Calculated properties

| Compound | Case | Method | Remark | Result |
|---|---|---|---|---|
| aqueous cleavage of the Ta-N bond of TaO(OH)2-NHTaO(OH)2 (a cluster model of the oxidised surface of a nitride of Ta) by HO2⁻ (keeping its O-O bond) | with 3 extra explicit water molecules and 1 M etchant, route where the new group first attaches to the metal | PBE0-D3(BJ)/SMD//B3LYP-D4 | this method missed its lab check; the change with temperature is unreliable; a lower path may exist; the metal has fewer neighbors than in many solids, so may react far more easily than its film; the metal may hold too few waters; ωB97M-V's barriers on metals are below measured ones; forms with a further bridge, which can be much lower, were left out | log10 of the pseudo-first-order Eyring rate constant per bond in s⁻¹ at 80 °C and 1 mol/L etchant 4.5 |
| a 6-layer stack of InSe in AbbA BccB AbbA BccB AbbA BccB stacking | sites lettered from the bottom, anions in capitals | r2SCAN+rVV10 | not checked against measurements | interlayer E_bind (per interface) 14.90 meV Å⁻²; out-of-plane potential difference (top minus bottom, in vacuum) -0.9 mV; vertical 2D polarization (up is positive) -0.008 pC/m |